DFT results

Zr substituting for Nb in a sheet of NbSn3S8 (1 in 4) was studied in r2SCAN, where its ΔE$_{sub}$ equals -1.94 eV.
An indium-on-gold substitution (InAu) in Hf₂AuN (space group P6₃/mmc) (substitution level 1/8) was studied in HSE06 (remark: doubtful: it includes the strain energy of another functional's geometry), where its ΔE$_{sub}$ equals 0.07 eV.
Within PBEsol, Zr substituting for Y in Mg3YPd4 (space group P4/mmm) (1 in 4) is found to have a ΔE$_{sub}$ of 0.30 eV.
Within r2SCAN, Cd substituting for In in YSc2InN4 (space group Cmmm) (1 in 6) is found to have a ΔE$_{sub}$ of 1.91 eV.
Zn substituting for Mg (13-fold site) in Mg4CuIn (space group C2/c) (1 in 16) was studied in r2SCAN, where its ΔE$_{sub}$ equals 0.41 eV.
Zn substituting for Ge in Sr3Ga2GeSi (space group C2) (1 in 5) was studied in HSE06, where its ΔE$_{sub}$ equals 1.27 eV.
Ge at the Al position (Ge$_{\mathrm{Al}}$) in CsCl-type PdAl (site fraction 1/16) was studied in r2SCAN+rVV10 (remark: doubtful: it includes the strain energy of another functional's geometry), where its ΔE$_{sub}$ equals 1.65 eV.
Fe at the Mo position (Fe$_{\mathrm{Mo}}$) in TiNbMo$_2$ (space group P4/mmm) (site fraction 1/16) was studied in r2SCAN+rVV10, where its ΔE$_{sub}$ equals 0.23 eV.
Ir substituting for W in hP12-WB2 (space group P63/mmc) (1 in 16) was studied in r2SCAN, where its ΔE$_{sub}$ equals 1.73 eV.
Within PBEsol, Nb substituting for Zr in HfZrAl4 (space group F-43m) (1 in 4) is found to have a ΔE$_{sub}$ of 0.84 eV.
Within rVV10, Al substituting for V (site 1 of 2) in TaWV2S8 (space group Pmm2) (1 in 4) is found to have a ΔE$_{sub}$ of 1.86 eV.
Se at the S position (Se$_{\mathrm{S}}$) (next to 1 Ag, 3 Ba and 2 Bi) in Ba$_2$Ag$_5$BiS$_6$ (space group C2/m) (site fraction 1/18) was studied in r2SCAN+SOC (remark: doubtful: it includes the strain energy of another functional's geometry), where its ΔE$_{sub}$ equals 0.12 eV.
Within r2SCAN, Pt at the Pd position (Pt$_{\mathrm{Pd}}$) (site 1 of 4) in Pd$_{13}$Al$_9$ (space group P$\bar{3}$m1) (site fraction 1/26) is found to have a ΔE$_{sub}$ of -0.10 eV.
B at the C position (B$_{\mathrm{C}}$) (site 2 of 5) in Si$_8$C$_7$Ge (space group Pmm2) (site fraction 1/14) was studied in r2SCAN+D3(BJ)-ATM, where its ΔE$_{sub}$ equals 0.33 eV.
Pt at the Zn position (Pt$_{\mathrm{Zn}}$) in zinc silicate-II (site fraction 1/8) was studied in HSE06, where its ΔE$_{sub}$ equals 5.18 eV.
Nb substituting for Ge in chalcopyrite ZnGeP2 (space group I-42d) (1 in 8) was studied in r2SCAN, where its ΔE$_{sub}$ equals 0.47 eV.
Within HSE06, Zr substituting for Sn in LiNbO3-type ZnSnO3 (space group R3c) (1 in 8) (remark: doubtful: it includes the strain energy of another functional's geometry) is found to have a ΔE$_{sub}$ of -5.51 eV.
Cd at the Cu position (Cd$_{\mathrm{Cu}}$) in Y$_2$CuTe (space group P2$_1$/m) (site fraction 1/8) was studied in BLYP (remark: doubtful: it includes the strain energy of another functional's geometry), where its ΔE$_{sub}$ equals -0.11 eV.
Within PBEsol, Sb at the Te position (Sb$_{\mathrm{Te}}$) in Mg$_2$SiTe$_4$ (space group I$\bar{4}$2m) (site fraction 1/20) is found to have a ΔE$_{sub}$ of 1.58 eV.
Within r2SCAN, Re at the Ge position (Re$_{\mathrm{Ge}}$) in A15 Mo$_3$Ge (site fraction 1/8) is found to have a ΔE$_{sub}$ of 1.32 eV.
Within r2SCAN+SOC, Zr at the vanadium position (Zr$_{\mathrm{V}}$) (site 2 of 2) in V$_4$InC$_2$Sb (space group P$\bar{6}$m2) (site fraction 1/16) (remark: doubtful: it includes the strain energy of another functional's geometry) is found to have a ΔE$_{sub}$ of -0.47 eV.
S at the O position (S$_{\mathrm{O}}$) (site 3 of 4) in hexagonal yttrium indium oxide (space group P6$_3$cm) (site fraction 1/18) was studied in PBEsol, where its ΔE$_{sub}$ equals 3.60 eV.
Sb at the Si position (Sb$_{\mathrm{Si}}$) in A15 Nb$_3$Si (space group Pm$\bar{3}$n) (site fraction 1/8) was studied in r2SCAN, where its ΔE$_{sub}$ equals 0.32 eV.
Ru at the Ta position (Ru$_{\mathrm{Ta}}$) in gamma′-TaCo$_3$ (site fraction 1/8) was studied in N12 (remark: doubtful: it includes the strain energy of another functional's geometry), where its ΔE$_{sub}$ equals 1.98 eV.
Within SOGGA, Pb at the Mo position (Pb$_{\mathrm{Mo}}$) (site 2 of 4) in TaMo$_{15}$ (space group Pm$\bar{3}$m) (site fraction 1/30) (remark: doubtful: it includes the strain energy of another functional's geometry) is found to have a ΔE$_{sub}$ of 2.06 eV.
Within rVV10, Sc substituting for Ga in GaS (space group R-3m) (1 in 14) is found to have a ΔE$_{sub}$ of -1.48 eV.
Sb at the Sn position (Sb$_{\mathrm{Sn}}$) (site 4 of 5) in ordered SnS$_{0.8}$Se$_{1.2}$ (space group P3m1) (site fraction 1/15) was studied in PET-OMat-S+D3(BJ) (machine-learned potential), where its ΔE$_{sub}$ equals 0.86 eV.
Sr at the La position (Sr$_{\mathrm{La}}$) (site 3 of 4) in lanthanum diphosphide (space group Cc) (site fraction 1/8) was studied in HSE06 (remark: doubtful: it includes the strain energy of another functional's geometry), where its ΔE$_{sub}$ equals 2.10 eV.
Within MS1, Hg at the Al position (Hg$_{\mathrm{Al}}$) in In$_5$AlP$_4$As$_2$ (space group Pm) (site fraction 1/4) (remark: doubtful: it includes the strain energy of another functional's geometry) is found to have a ΔE$_{sub}$ of 2.28 eV.
Sn at the Hf position (Sn$_{\mathrm{Hf}}$) in orthorhombic-II hafnia (site fraction 1/8) was studied in optB86b-vdW (remark: doubtful: it includes the strain energy of another functional's geometry), where its ΔE$_{sub}$ equals 6.31 eV.
Within HSE06, Cl at the I position (Cl$_{\mathrm{I}}$) (site 3 of 6) in rhenium(III) iodide (space group P2$_1$/m) (site fraction 1/18) (remark: doubtful: it includes the strain energy of another functional's geometry) is found to have a ΔE$_{sub}$ of -0.73 eV.
Hf at the Sc position (Hf$_{\mathrm{Sc}}$) in CrB-type scandium monosilicide (space group Cmcm) (site fraction 1/14) was studied in r2SCAN, where its ΔE$_{sub}$ equals 0.15 eV.